Calculated properties

According to r2SCAN, an In atom (bonded to 5 O; 3.27 Å from the defect) at interstitial H (charge -1; as H on metal; nearest metals Zn at 1.8 Å, In at 2.0 Å, In at 2.4 Å, Ga at 2.7 Å and Ga at 2.7 Å) in InGaZnO4 quenched into the amorphous state at 3 K ps⁻¹ (remark: not checked against measurements; a learned potential made the glass; usually not the lowest form at this charge; without the cell's charged background, about 0.2 eV higher per unit of positive charge; with the core hole its sign may differ) has an initial-state In 1s core-level shift (CLS) from the mean In binding energy in the defect-free film of -0.22 eV and an initial-state indium 1s core-electron binding energy minus that of the same atom without the defect of 0.01 eV.